Simulation summary

[r2SCAN meta-GGA] α-quartz silica (P3_221), Al–Mg complex (Al_Si–Mg_Si) (remark: the host may rearrange around Al_Si–Mg_Si(+2); the host may rearrange around Mg_Si(+1); a lower state of Mg_Si(+1) may be missing): binding energy for (Al_Si-Mg_Si) (q = +2) formed from Al_Si (q = +1) + Mg_Si (q = +1) (positive = bound) = 1.05 eV
[r2SCAN meta-GGA] m-zirconia, C–Ga complex (C_O–Ga_Zr) (remark: the host may rearrange around C_O–Ga_Zr(+5); C_O–Ga_Zr(+5) may not be converged; C_O(+6) may not be converged): binding energy for (C_O-Ga_Zr) (q = +5) formed from C_O (q = +6) + Ga_Zr (q = -1) (positive = bound) = 2.35 eV
[r2SCAN meta-GGA] sapphire (alumina), Ge–Zr complex (Ge_Al–Zr_Al): binding energy for (Ge_Al-Zr_Al) (q = +2) formed from Ge_Al (q = +1) + Zr_Al (q = +1) (positive = bound) = -0.35 eV, binding energy for (Ge_Al-Zr_Al) (q = 0) formed from Ge_Al (q = -1) + Zr_Al (q = +1) (positive = bound) = 1.55 eV, binding energy for (Ge_Al-Zr_Al) (q = -1) formed from Ge_Al (q = -1) + Zr_Al (q = 0) (positive = bound) = 1.10 eV, binding energy for (Ge_Al-Zr_Al) (q = -2) formed from Ge_Al (q = -1) + Zr_Al (q = -1) (positive = bound) = 1.43 eV
[PBE0] bixbyite In2O3 (Ia-3), Hf on In's site next to W on In's site (remark: Hf_In–W_In(+4) may not be converged): binding energy for (Hf_In-W_In) (q = +4) formed from Hf_In (q = +1) + W_In (q = +3) (positive = bound) = -0.93 eV
[PBE0] HfZrO4 (Pc), Sr on Hf's site next to W on Hf's site, an ordered alloy: binding energy for (Sr_Hf-W_Hf) (q = 0) formed from Sr_Hf (q = -2) + W_Hf (q = +2) (positive = bound) = 0.89 eV, binding energy for (Sr_Hf-W_Hf) (q = -1) formed from Sr_Hf (q = -2) + W_Hf (q = +1) (positive = bound) = 0.52 eV, binding energy for (Sr_Hf-W_Hf) (q = -2) formed from Sr_Hf (q = -2) + W_Hf (q = 0) (positive = bound) = 0.05 eV, binding energy for (Sr_Hf-W_Hf) (q = -3) formed from Sr_Hf (q = -2) + W_Hf (q = -1) (positive = bound) = -0.15 eV
[r2SCAN meta-GGA] ferroelectric orthorhombic hafnium oxide, Sr–H complex (Sr_Hf–H_i) (remark: the host may rearrange around Sr_Hf–H_i(+2); the host may rearrange around Sr_Hf(+1)): binding energy for (Sr_Hf-H_i) (q = +2) formed from Sr_Hf (q = +1) + H_i (q = +1) (positive = bound) = 0.10 eV
[r2SCAN meta-GGA] wurtzite GaN (P63mc), Sc on Ga's site next to interstitial N: binding energy for (Sc_Ga-N_i) (q = +2) formed from Sc_Ga (q = 0) + N_i (q = +2) (positive = bound) = 0.31 eV, binding energy for (Sc_Ga-N_i) (q = +1) formed from Sc_Ga (q = 0) + N_i (q = +1) (positive = bound) = 0.18 eV, binding energy for (Sc_Ga-N_i) (q = 0) formed from Sc_Ga (q = 0) + N_i (q = 0) (positive = bound) = 0.79 eV, binding energy for (Sc_Ga-N_i) (q = -1) formed from Sc_Ga (q = 0) + N_i (q = -1) (positive = bound) = 1.00 eV
[r2SCAN meta-GGA] β-Ga2O3 (C2/m), C on O's site next to Ti on Ga's site (remark: the host may rearrange around C_O(+2)): binding energy for (C_O-Ti_Ga) (q = +3) formed from C_O (q = +2) + Ti_Ga (q = +1) (positive = bound) = -0.68 eV